Computed values

When Se-site Sb (site 2 of 2) in SSe$_{2}$ (space group P2$_{1}$) (1 of 24 replaced) is calculated with PBEsol+D3(BJ) (remark: doubtful: it includes the strain energy of another functional's geometry), the ΔE$_{sub}$ is 0.51 eV. We ran DFT-HSE06 on vanadium-site Fe in V-Mo-Ru compound VMoRu (space group P4/nmm) (1 of 8 replaced) and found that its ΔE$_{sub}$ is 1.14 eV. When W substituting for Ti in Ti4Co7Ge6 (space group Im-3m) (1 in 8) is calculated with N12 (remark: doubtful: it includes the strain energy of another functional's geometry), the ΔE$_{sub}$ is 2.74 eV. We ran optPBE-vdW on vanadium-site Zn in L12 Co$_{3}$V (1 of 8 replaced) (remark: doubtful: it includes the strain energy of another functional's geometry) and found that its ΔE$_{sub}$ is 1.37 eV. We ran DFT (LDA) on Hg-site In in silver mercury aluminum selenide (AgHg$_{2}$AlSe$_{4}$) (space group I-42m) (1 of 8 replaced) (remark: doubtful: it includes the strain energy of another functional's geometry) and found that its ΔE$_{sub}$ is -0.13 eV. When Pt-site Mo in fluorite-type In$_{2}$Pt (1 of 8 replaced) is calculated with r2SCAN+SOC (remark: doubtful), the ΔE$_{sub}$ is 3.63 eV. When Li-site Zn in AsCuLi$_{2}$S$_{4}$ (space group I-42m) (1 of 8 replaced) is calculated with DFT-r2SCAN, the ΔE$_{sub}$ is 1.41 eV. When Zr substituting for Al in beta1-Cu3Al (space group Fm-3m) (1 in 8) is calculated with PET-OMat-S (machine-learned potential), the ΔE$_{sub}$ is 1.12 eV. We ran DFT-r2SCAN on Ta-site Ti (3-fold site) in tantalum aluminum carbide (Ta$_{3}$AlC$_{2}$) (space group P6$_{3}$/mmc) (1 of 24 replaced) and found that its ΔE$_{sub}$ is -0.62 eV. We ran DFT-PBEsol on S-site As in lithium lutetium sulfide (LiLuS$_{2}$) (space group R-3m) (1 of 14 replaced) and found that its ΔE$_{sub}$ is 3.33 eV. When Hf substituting for Lu in Lu2Si2O7 (space group C2/m) (1 in 6) is calculated with MS0 (remark: doubtful: it includes the strain energy of another functional's geometry), the ΔE$_{sub}$ is 2.77 eV. We ran r2SCAN+rVV10 on F-site S in strontium manganese fluoride (SrMnF$_{6}$) (space group R-3m) (1 of 24 replaced) (remark: doubtful: the run may have ended in a false, metastable or unconverged electronic or spin state) and found that its ΔE$_{sub}$ is 5.37 eV. When As-site Pb in AsC$_{2}$SbZr$_{4}$ (space group P-6m2) (1 of 4 replaced) is calculated with SCAN (remark: doubtful: it includes the strain energy of another functional's geometry), the ΔE$_{sub}$ is 2.26 eV. When Mg-site Ag (6-fold site) in majindeite (Mg$_{2}$Mo$_{3}$O$_{8}$) (1 of 4 replaced) is calculated with DFT-r2SCAN (remark: doubtful: a label or description may not fit the structure that was computed), the ΔE$_{sub}$ is 5.75 eV. When In substituting for Ga in HfCuGaAl (space group Pmmm) (1 in 8) is calculated with DFT-r2SCAN, the ΔE$_{sub}$ is 0.78 eV. When Si-site Ag (site 2 of 2) in O$_{2}$Si (space group Cc) (1 of 12 replaced) is calculated with N12 (remark: doubtful: it includes the strain energy of another functional's geometry), the ΔE$_{sub}$ is 13.05 eV. We ran DFT-HSE06 on Ru-site Cr in barium zirconium ruthenium oxide (Ba$_{3}$ZrRu$_{2}$O$_{9}$) (space group P6$_{3}$/mmc) (1 of 4 replaced) (remark: doubtful: the cell isn't fully relaxed) and found that its ΔE$_{sub}$ is -5.25 eV. When Bi-site Sn (site 2 of 3) in bismuth telluride (Bi$_{2}$Te) (space group P-3m1) (1 of 24 replaced) is calculated with rVV10 (remark: doubtful), the ΔE$_{sub}$ is -0.34 eV. When Ge-site Al in BeGeHgSe$_{4}$ (space group I-4) (1 of 5 replaced) is calculated with r2SCAN+D3(BJ) (remark: doubtful: it includes the strain energy of another functional's geometry), the ΔE$_{sub}$ is -0.60 eV. When Mo-site Ti in Chevrel-phase Mo$_{3}$Te$_{4}$ (1 of 12 replaced) is calculated with DFT-PBEsol, the ΔE$_{sub}$ is -0.66 eV. We ran DFT-r2SCAN on Ti-site W in anti-rutile NTi$_{2}$ (1 of 16 replaced) and found that its ΔE$_{sub}$ is 1.62 eV. When Rb-site Tl in rubidium lithium indium fluoride (Rb$_{2}$LiInF$_{6}$) (space group Fm-3m) (1 of 8 replaced) is calculated with DFT (LDA) (remark: doubtful: it includes the strain energy of another functional's geometry), the ΔE$_{sub}$ is 2.55 eV. When Cu-site Au in Mg-Cu-In compound MgCu$_{2}$In (space group P6$_{3}$/mmc) (1 of 12 replaced) is calculated with DFT-PBEsol, the ΔE$_{sub}$ is -0.67 eV. We ran DFT-r2SCAN on Ni-site Pd in Fe-Ni-Au compound FeNiAu$_{2}$ (space group P4mm) (1 of 8 replaced) (remark: doubtful: it relaxed to a cell whose proportions differ from the given one's by over 8%) and found that its ΔE$_{sub}$ is -0.14 eV. When Pd-site Cd (11-fold site) in zirconium palladium silicide (ZrPd$_{6}$Si$_{4}$) (space group P-6m2) (1 of 36 replaced) is calculated with DFT-PBEsol (remark: doubtful), the ΔE$_{sub}$ is 2.01 eV. We ran r2SCAN+SOC on Zr-site Y in magnesium hafnium zirconium nitride (Mg$_{2}$HfZrN$_{4}$) (space group P2/m) (1 of 4 replaced) and found that its ΔE$_{sub}$ is 2.35 eV. We ran DFT-HSE06 on P substituting for N in HfMoN (space group P3m1) (1 in 9) (remark: doubtful: it includes the strain energy of another functional's geometry) and found that its ΔE$_{sub}$ is 0.62 eV. We ran DFT-PBEsol on Al-site In in lanthanum aluminum oxide (LaAlO$_{3}$) (space group Imma) (1 of 12 replaced) and found that its ΔE$_{sub}$ is 5.38 eV. We ran MACE-MPA-0 (machine-learned potential) on Sn-site Mg (next to 1 Ge and 3 Si) in GeSi$_{4}$Sn (space group P3m1) (1 of 6 replaced) and found that its ΔE$_{sub}$ is 0.50 eV. When Sc-site Hf in Ca-Sc-Zn compound CaScZn$_{4}$ (space group F-43m) (1 of 4 replaced) is calculated with DFT-r2SCAN, the ΔE$_{sub}$ is 0.92 eV. When Sr-site Ca (14-fold site) in strontium bismuth oxide (Sr$_{5}$Bi$_{2}$O$_{2}$) (space group P4/mmm) (1 of 20 replaced) is calculated with PET-OMat-S (machine-learned potential), the ΔE$_{sub}$ is -0.20 eV. When Zn substituting for Cd in CdInAsS (space group R3m) (1 in 7) is calculated with r2SCAN+rVV10, the ΔE$_{sub}$ is -0.07 eV.